SnS2 (tin disulfide) (#194) (temperature: 600, doping: 20) was studied in a constant relaxation time in r²SCAN with spin-orbit coupling, where its S (n-type, 10²⁰ cm⁻³, 600 K, constant τ) equals -222 uV/K and its Seebeck coefficient at 600 K and a hole concentration of 10²⁰ cm⁻³ in the constant relaxation time approximation equals 423 uV/K.